Computed values

DFT-LDA run on Mo₂PS₂ in #166, pressure: 3 GPa finished: calculated band gap = 0.00 eV
DFT (PBE) run on HgBe₃S₃Se in #156 finished: elastic constant C33 = 182.4 GPa, elastic constant C44 = 21.04 GPa, Poisson's ratio (Hill average) = 0.303, longitudinal speed of sound in a polycrystal = 4.966 km/s, transverse speed of sound in a polycrystal = 2.640 km/s, elastic Debye temperature = 336.8 K
MACE-MPA-0 (machine-learned potential) run on GeZrCSn in P3m1 (remark: doubtful: it includes the strain energy of another functional's geometry) finished: energy of formation = 0.31 eV per atom
PET-OMAD-S+D3(BJ) (machine-learned potential) run on InGaSe2 in P-3m1 finished: energy of formation = -0.45 eV per atom